{"compound": "O₂TeY₂", "space_group": "No. 15", "method": "DFT-HSE06", "calculated Eg [eV]": 2.23}
{"compound": "Ca(BrO₃)₂·H₂O", "space_group": "No. 14", "method": "r2SCAN0", "calculated Eg [eV]": 7.30}